Computed values

formula, system, theory, remark, result
m-HfO2, "H_i-N_O associate, on the O site with 3 Hf neighbours at a mean 2.08 Å, net spin 0 μB at charge +2 and 1 μB at charge +1", DD-r2SCAN, a lower electronic state was found; one charge is never the lowest (negative U); the host also self-traps holes; such values missed their lab check, vertical photoionization energy (hole release from charge +2) 6.06 eV
β-Si3N4, "Ag_i center, net spin 0 μB at charge -1 and 1 μB at charge -2", DD-r2SCAN, one charge is never the lowest (negative U); such values missed their lab check, vertical photoionization energy (electron release from charge -2) 2.53 eV; vertical emission energy if radiative (hole capture at charge -2) 4.42 eV